{"compound": "ZrTiTe₄", "space_group": "#10", "system": "sheet, 3-layer", "method": "DFT (LDA)", "work function [eV]": 5.16}
{"compound": "CuSnO2", "space_group": "P4mm", "system": "sheet, 4 layers", "method": "PBE+D3(BJ)", "remark": "doubtful", "work function [eV]": 5.05}
{"compound": "sodium bismuth sulfide", "system": "(11-20) film, parent-cubic {110} orientation, thickness of about 8 Å, with replacement of the outermost bismuth by titanium", "method": "DFT (PBEsol)", "work function [eV]": 3.53}
{"compound": "PtNiAl2", "space_group": "Pmn21", "system": "(100) surface, 8.2 Å film", "method": "DFT (r2SCAN)", "work function [eV]": 4.77}